- hexagonal Ru (P63/mmc), pair of substitutional molybdenum (replacing ruthenium) and interstitial hydrogen atoms, cell with 96 lattice sites, defect–defect distance 3.57 Å, 2 bridging host atoms, H 6-fold coordinated to Ru: r²SCAN relaxation volume difference ΔΩ_rel (pair minus sum of isolated defects) -0.1 Å^3, largest displacement among the host lattice atoms 0.04 Å, partial charge on molybdenum from Bader analysis 0.83 e, d_min(Mo-Ru) 2.65 Å, distance of the molybdenum atom from its nominal lattice position 0.01 Å, partial charge on hydrogen from Bader analysis -0.20 e
- HfO2 (Pca21), N on O's site next to Y on Hf's site, in its lowest form at each charge: HSE06 (remark: not checked against measurements) E(1+/0) - E_VBM 1.98 eV, pressure coefficient of ε(+1/0) − EV -8 meV/GPa, pressure coefficient of EC − ε(+1/0) 16 meV/GPa